{"compound": "antimonselite (antimony selenide)", "system": "carbon dopant on a selenium site (CSe), substitutional on Wyckoff letter c (multiplicity 4), antimony coordination number 3, mean neighbour distance 2.87 Å", "method": "DD-RSH-CAM", "remark": "a further charge may be stable", "maximum stable charge state [e]": 4, "lowest charge state that is stable [e]": -2}
{"compound": "ordered In0.5Al0.5P", "space_group": "P-4m2", "system": "carbon dopant on an aluminum site (CAl)", "method": "HSE06", "remark": "this method missed its lab check", "maximum stable charge state [e]": 1, "lowest charge state that is stable [e]": -1}
{"compound": "ordered Mg0.75Cd0.25Te", "space_group": "P-43m", "system": "ruthenium dopant on a cadmium site (RuCd), chemically ordered alloy", "method": "HSE06", "remark": "a charge may not be stable", "maximum stable charge state [e]": 2}
{"compound": "ordered AlSb0.5As0.5", "space_group": "P-4m2", "system": "vanadium dopant on an aluminum site, chemically ordered alloy", "method": "HSE06", "remark": "this method missed its lab check", "maximum stable charge state [e]": 0.00, "lowest charge state that is stable [e]": -1}
{"compound": "zinc-blende ZnS", "space_group": "F-43m", "system": "ruthenium dopant on a zinc site (RuZn)", "method": "r2SCAN with HSE06 band edges", "maximum stable charge state [e]": 2, "lowest charge state that is stable [e]": -1}
{"compound": "ordered Mg0.5Zn0.5Se", "space_group": "P-4m2", "system": "germanium dopant on a magnesium site (GeMg), chemically ordered alloy", "method": "HSE06", "remark": "a further charge may be stable", "maximum stable charge state [e]": 2, "lowest charge state that is stable [e]": 0.00}
{"compound": "body-centered tetragonal niobium dioxide", "space_group": "I41/a", "system": "lithium interstitial (Li_i)", "method": "r2SCAN with HSE06 band edges", "remark": "a lower state may be missing; a further charge may be stable", "maximum stable charge state [e]": 1, "lowest charge state that is stable [e]": 0.00}
{"compound": "wurtzite beryllium oxide", "system": "strontium dopant on a beryllium site (SrBe)", "method": "DD-RSH-CAM", "maximum stable charge state [e]": 2, "lowest charge state that is stable [e]": -2}
{"compound": "ordered Mg0.25Zn0.75Se", "space_group": "P-43m", "system": "gallium dopant on a zinc site (GaZn), chemically ordered alloy", "method": "r2SCAN with HSE06 band edges", "remark": "a further charge may be stable; this method missed its lab check", "maximum stable charge state [e]": 1, "lowest charge state that is stable [e]": 0.00}
{"compound": "C-type scandium oxide", "system": "phosphorus dopant on an oxygen site (PO)", "method": "HSE06", "remark": "not checked against measurements", "maximum stable charge state [e]": 7}
{"compound": "1T-hafnium disulfide", "space_group": "P-3m1", "system": "ruthenium interstitial (Ru_i)", "method": "r2SCAN+rVV10 with HSE06 band edges", "remark": "a lower state may be missing", "maximum stable charge state [e]": 2}
{"compound": "GaAl7N8", "space_group": "Cm", "system": "Ag on Ga's site, an ordered alloy", "method": "r2SCAN with HSE06 band edges", "remark": "a further charge may be stable", "maximum stable charge state [e]": 0.00, "lowest charge state that is stable [e]": -2}
{"compound": "orthorhombic antimony trisulfide", "system": "niobium dopant on an antimony site (NbSb), substitutional on Wyckoff letter c (multiplicity 4), sulfur coordination number 5, mean neighbour distance 2.70 Å", "method": "DD-RSH-CAM", "remark": "a further charge may be stable", "maximum stable charge state [e]": 2}
{"compound": "ordered In0.25Al0.75P", "space_group": "P-43m", "system": "ruthenium dopant on an indium site (RuIn), chemically ordered alloy", "method": "DD-RSH-CAM", "maximum stable charge state [e]": 1, "lowest charge state that is stable [e]": -2}
{"compound": "luzonite Ga3AlAs4", "space_group": "P-43m", "system": "Ru on Al's site, an ordered alloy", "method": "HSE06", "maximum stable charge state [e]": 1}
{"compound": "ordered Ga0.75Al0.25P", "space_group": "P-43m", "system": "antimony dopant on an aluminum site (SbAl), chemically ordered alloy", "method": "DD-RSH-CAM", "maximum stable charge state [e]": 2}
{"compound": "hexagonal cadmium sulfide", "system": "palladium interstitial (Pd_i)", "method": "DD-RSH-CAM", "remark": "a lower state may be missing; a further charge may be stable; this method missed its lab check", "maximum stable charge state [e]": 2, "lowest charge state that is stable [e]": 0.00}
{"compound": "cubic boron nitride", "system": "palladium dopant on a boron site (PdB)", "method": "r2SCAN with HSE06 band edges", "maximum stable charge state [e]": 2}
{"compound": "Al7BN8", "space_group": "Cm", "system": "gold interstitial (Au_i), chemically ordered alloy", "method": "HSE06", "remark": "a lower state may be missing; this method missed its lab check", "maximum stable charge state [e]": 1}
{"compound": "ordered AlSb0.125As0.875", "space_group": "F-43m", "system": "tungsten dopant on an aluminum site (WAl), ordered alloy, 16e site, 3 As + 1 Sb neighbours at a mean 2.49 Å", "method": "r2SCAN with HSE06 band edges", "remark": "a further charge may be stable", "maximum stable charge state [e]": 1, "lowest charge state that is stable [e]": 0.00}
{"compound": "ordered inverse spinel zinc orthostannate", "space_group": "P4122", "system": "titanium interstitial (Ti_i)", "method": "r2SCAN with HSE06 band edges", "remark": "a lower state may be missing; the guest may have taken a host atom's site; a further charge may be stable", "maximum stable charge state [e]": 4}
{"compound": "monoclinic HfO2", "space_group": "P21/c", "system": "Br on O's site, on the 4e site with 3 Hf + 1 O neighbours at a mean 2.19 Å", "method": "r2SCAN with HSE06 band edges", "remark": "a further charge may be stable; this method missed its lab check", "maximum stable charge state [e]": 3}
{"compound": "cuprous oxide", "space_group": "Pn-3m", "system": "vanadium dopant on a copper site", "method": "r2SCAN with HSE06 band edges", "remark": "this method missed its lab check", "maximum stable charge state [e]": 2, "lowest charge state that is stable [e]": -1}
{"compound": "cubic La2O3", "space_group": "Ia-3", "system": "In on La's site, on the 8a site with 6 O neighbours at a mean 2.45 Å", "method": "HSE06", "remark": "the carriers may be the host's own; a charge may not be stable", "maximum stable charge state [e]": 2}
{"compound": "ordered Mg0.5Zn0.5O", "space_group": "Pmc21", "system": "potassium interstitial (K_i), chemically ordered alloy", "method": "r2SCAN with HSE06 band edges", "remark": "a lower state may be missing", "maximum stable charge state [e]": 1, "lowest charge state that is stable [e]": 0.00}
{"compound": "rhombohedral yttrium oxyfluoride", "space_group": "R-3m", "system": "lead dopant on an yttrium site (PbY)", "method": "r2SCAN with HSE06 band edges", "remark": "this method missed its lab check", "maximum stable charge state [e]": 1, "lowest charge state that is stable [e]": -1}